Simulation summary

| Crystal | Space group | Theory | Result |
|---|---|---|---|
| LiAlVO3 | C2/m | DFT-r2SCAN | site magnetic moment (max.) 2.10 μB; saturation magnetisation μ_0M_s 0.00 T; energy of the lowest non-ferromagnetic order relative to the ferromagnetic state -274 meV per magnetic atom |
| intermetallic LaNiIr₄ | Cmmm, no. 65 | DFT-r2SCAN | site magnetic moment (max.) 0.22 μB; saturation magnetisation μ_0M_s 0.09 T; absolute DOS spin polarization at E_F 3 %; energy of the lowest non-ferromagnetic order relative to the ferromagnetic state 2.5 meV per magnetic atom |